We ran r2SCAN+rVV10 on the band of the bend of CH bonded to two C (the 6th highest in wavenumber of 6 such; one mode per cell) at the reacting site after the step O-H* + SiPh(OMe)3 → O-SiPh(OMe)2* + MeOH on amorphous SiO2 with a surface OH density of 4.1 nm⁻² (1.5 nm² cell) (remark: not checked against measurements; one small patch, and a learned potential made the glass; the product may have lower forms) and found that its IIR per cell (E ⊥ surface) is 1.0 km/mol. When the band of the bend of SiH bonded to three Si (6 modes per cell) at the reacting site after the step SiH2Cl2(g) → SiHCl2* + H* (at two neighbouring top atoms (bare Si and bare Si)) on otherwise hydrogen-covered silicon (111) face (1.2 nm² cell) is calculated with rev-vdW-DF2 (remark: not checked against measurements; the product may have lower forms), the IIR per cell (E ⊥ surface) is 0.1 km/mol.